Simulation summary

Within r2SCAN+rVV10, an unsupported (001) nanosheet comprising 6 cationic layers of orthorhombic Pca21-Hf0.5Zr0.5O2 (polar axis c, Hf and Zr in alternate planes, 1×2 cell, with 2 × (OH⁻ added on the positive face and H⁺ added on the negative face), doped with 1 Ge for Hf per 53 Å² cell, dopants in the outermost cation layer at the polarization's negative face) (remark: this method missed its lab check; includes a lasting rearrangement of the host) is found to have a segregation energy from the film's middle (negative if favorable) of -1.235 eV per Ge.
a free-standing (100) film of 6 cation layers cut from polar orthorhombic (Pca21) ZrO2 (polar axis c, 1×2 cell, bare, doped with 1 Ge for Zr per 51 Å² cell, dopants in the second cation layer) was studied in r2SCAN on r2SCAN+rVV10 geometries (remark: the same calculation in r2SCAN+rVV10 missed its lab check; includes the doped film's leaving its phase; includes the doped film's leaving its phase with the dopants in the middle), where its segregation energy from the film's middle (negative if favorable) equals -0.007 eV per Ge.